Simulation summary

formula & space group & system & functional & result \\
\hline
orthorhombic ordered Cs$_2$MgSn$_{0.5}$Si$_{0.5}$ & Amm2 & - & vdW-DF & average volume per atom 47.5 Å³/atom \\
tetragonal CoAg$_2$Al$_2$ & I4mm & (100) facet, 11.8 Å thick film & r2SCAN & average nearest-neighbor distance 2.564 Å; slab thickness between the outermost nuclei 11.52 Å; shortest interatomic distance d$_{min}$ 2.375 Å \\
hexagonal ordered YHf$_{0.5}$Zr$_{0.5}$Zn$_6$ & P$\bar{6}$m2 & - & r2SCAN & calculated density 7.555 g/cm3; average nearest-neighbor distance 2.726 Å; a 6.005 Å; length of lattice vector c 8.672 Å; average distance from Zr to its 12 nearest neighbors 2.930 Å; average distance from Hf to its 12 nearest neighbors 2.917 Å \\
alpha-polonium & - & (311) facet, 8.0 Å thick film & r2SCAN & work function 4.29 eV \\